monoclinic K3Na2LiTeO6 [#9] | r²SCAN (remark: signs depend on the cell's orientation) | r53^el -0.10 pm/V | r11^el -0.33 pm/V | r31^el -0.10 pm/V | r51^el 0.03 pm/V | r42^el -0.01 pm/V | r21^el 0.01 pm/V
Ag2HgGeTe2S2 [C2] | r2SCAN+rVV10 | ω_max 382 cm-1 | frequency of the uppermost LO branch as q → 0 382 cm-1 | average phonon frequency 136 cm-1 | Debye temperature θ_D from the average phonon frequency 260 K | width of the widest forbidden frequency range between phonon bands 72 cm-1 | phonon zero-point energy E_ZP 25.2 meV per atom